Computed values

Q: What does r2SCAN give for the (0001) surface of ErSi2 [P6/mmm] (ending in 2 Si over Er)?
A: The work function is 4.44 eV.

Q: What does r2SCAN give for millerite (nickel(II) sulfide) [R3m, no. 160]?
A: The net magnetic moment is 0.00 μB per atom.